First-principles data

Compound & Space group & System & Method & Remark & Result \\
\hline
TiTa$_4$NbC$_6$ & P3m1 & neutral Ta vacancy (site 3 of 4), pure-element reservoirs, 48-atom supercell & PET-MAD-S 1.6 (machine-learned potential) & - & formation energy 3.99 eV \\
MgZr$_3$C$_2$ & P6$_3$/mmc & neutral Mg-on-Zr antisite (6-fold site), pure-element reservoirs, 36-atom supercell & r2SCAN & - & formation energy 3.41 eV \\
NbSeTe & R3m & sheet, 1 layer & r2SCAN+D3(BJ) & - & energy of cleavage 0.48 J/m² \\
VSnS$_3$Se & Ima2 & Cl on the Se site, 25% Cl doping & HSE06 & - & net spin magnetic moment per cell 5 Bohr magnetons; largest local magnetic moment (spin contribution) 1.757 Bohr magnetons \\
Ti$_2$Ag$_3$ & I4/mmm & - & PBEsol+DMFT & - & largest persistent d-electron local moment in the paramagnet 0.655 Bohr magnetons; largest instantaneous d-shell magnetic moment 1.791 Bohr magnetons; quasi-particle mass in units of the bare band mass 1.616 \\
HfRuPdGa & I-4m2 & (100) surface, 8.4 Å film & r2SCAN & - & average distance from each atom to its closest neighbor 2.649 Å; geometric slab thickness excluding atomic radii 6.531 Å; closest atom–atom distance 2.603 Å \\
Au5Sn & R32 & Bi substituting for Sn, 1 in 4 & HSE12s & - & DOS near E$_F$ (about ±0.4 eV) 0.238 states/eV per atom \\
MoNi$_2$Si$_3$ & R3m & - & PBEsol & - & bulk modulus B 183 GPa \\
GaAlAsSb & Cm & (010) surface, 5.3 Å film & PBEsol & - & DOS near E$_F$ (about ±0.2 eV) 0.337 states/eV per atom \\
Ti$_2$WAl & Fm$\bar{3}$m & Hf on the Ti site, 1/16 substitution & r2SCAN+SOC & - & DOS near E$_F$ (about ±0.4 eV) 0.601 states/eV per atom \\
Pd$_3$Ni(1 0 0) surface & I4/mmm & film 3.8 angstroms in thickness & HSE06 & - & calculated bandgap energy 0.00 eV \\
InAl$_2$As$_3$(1 0 0) surface & Pmn2$_1$ & film 8.2 angstroms in thickness & r2SCAN & - & calculated bandgap energy 1.59 eV \\
Rh$_4$Ni(10$\bar{1}$1) surface & R$\bar{3}$m & film 9.2 angstroms in thickness & PBEsol & - & surface energy 2.77 J/m² \\
MgY$_3$Ir$_2$(1 1 0) surface & P4/mmm & film 9.8 angstroms in thickness & HSE03 & - & vacuum work function 3.43 eV \\
ZrAgCu & P$\bar{6}$m2 & Sc on the Zr site, 1/12 substitution & r2SCAN & - & energy of substitution -0.04 eV \\
Ga2Te5 & I4/m & Ge substituting for Te (4-fold site), 1 in 20 & r2SCAN+rVV10 & - & energy of substitution 0.66 eV \\
Co$_2$Te$_2$ClBr & Pmm2 & neutral Te vacancy (site 2 of 2), pure-element reservoirs, 24-atom supercell & LDA & doubtful: it includes the strain energy of another functional's geometry & formation energy 2.90 eV \\
Cu2FeGeSe4 & Fmm2 & Bi substituting for Ge, 1 in 4 & r2SCAN & - & DOS near E$_F$ (about ±0.4 eV) 0.224 states/eV per atom; DOS spin polarization near E$_F$ -8.87 %; net spin magnetic moment per cell 0.245 Bohr magnetons; largest local magnetic moment (spin contribution) 3.391 Bohr magnetons \\
YSc$_2$Ir$_3$ & P4/mmm & - & PBEsol & - & E$_{form}$ -0.89 eV per atom \\
Hf$_4$TaN$_4$(0 0 1) surface & I4/m & film 9.1 angstroms in thickness & HSE06 & doubtful: it includes the strain energy of another functional's geometry & surface energy 1.74 J/m² \\
Zr$_2$Ni$_4$InGa(10$\bar{1}$0) surface & P$\bar{3}$m1 & film 10.8 angstroms in thickness & r2SCAN & - & surface energy 2.24 J/m² \\
Ca$_4$In$_2$O & I4$_1$/amd & Pb on the Ca site (13-fold site), 1/16 substitution & optB88-vdW & doubtful: it includes the strain energy of another functional's geometry & energy of substitution 1.15 eV \\
Ge5Si3C2 & Imm2 & (010) surface, 5.4 Å film & PBEsol & - & DOS near E$_F$ (about ±0.2 eV) 0.260 states/eV per atom \\
TeSe3O & P1 & Bi substituting for Se (site 4 of 6), 1 in 18 & PBEsol & - & energy of substitution 0.74 eV \\